crystal	case	theory	remark	ε(+2/+1) − E_VBM (monoclinic HfO2) [eV]	ε(+1/0) − E_VBM (monoclinic HfO2) [eV]	ε(0/-1) − E_VBM (monoclinic HfO2) [eV]	ε(-1/-2) − E_VBM (monoclinic HfO2) [eV]
an O vacancy near the interface of monoclinic HfO2(001) on amorphous SiO2	5.9 Å into the monoclinic HfO2 from interface 2, at a site bonded to 3 Hf	HISS	one site in one model; the same calculation in HSE06 missed its lab check	4.38	4.82	6.16	6.37